Simulation summary

Task: estimate the r²SCAN+rVV10 result for CoGe2 (cobalt digermanide) [Fm-3m].
Answer: N(E) within ~0.4 eV of EF 0.470 states/eV per atom

Q: What does HSE12s give for Co3Ni3Si4 [Pmm2]?
A: The N(E) within ~0.4 eV of EF is 0.240 states/eV per atom, the spin polarization ratio near the Fermi energy is -5.96 % and the largest on-site spin moment is 1.901 μ_B.

Q: What does r²SCAN+SOC give for Sb substituting for Ge in Hf3Ge2 [P4/mbm] (1 in 12)?
A: The N(E) within ~0.4 eV of EF is 0.587 states/eV per atom.

Q: What does r²SCAN+rVV10 give for V3Te [Pm-3n]?
A: The N(E) within ~0.4 eV of EF is 0.602 states/eV per atom.

Q: What does r2SCAN meta-GGA give for the neutral In vacancy (V_In) in Mg3Ir2RhIn3 [P-62m] (27-atom cell)?
A: The N(E) within ~0.4 eV of EF is 0.402 states/eV per atom.

Task: estimate the r²SCAN+rVV10 result for As at the Ge position (As_Ge) (next to 1 Al, 3 Mg and 3 Y) in MgYAlGe2 [P3m1] (1 in 12) (remark: doubtful).
Answer: N(E) within ~0.4 eV of EF 0.153 states/eV per atom

Task: estimate the r²SCAN-L result for Mo at the Hf position (Mo_Hf) (site 3 of 4) in Hf7C2N5 [I4/mmm] (7.14% Mo).
Answer: N(E) within ~0.4 eV of EF 0.288 states/eV per atom

Q: What does GGA-PBEsol give for Cu8Li3Zn3 [C2/m]?
A: The N(E) within ~0.4 eV of EF is 0.281 states/eV per atom, the shear modulus (VRH average) is 45.93 GPa, the modulus of elasticity (Hill average) is 120.6 GPa, the ω_max(Γ) of the simulation cell is 452.8 1/cm, the enthalpy of mixing ΔH_mix from the Immm end members Cu4Zn3 and Cu4Li3 is -44.34 meV atom⁻¹ and the ν_VRH is 0.313.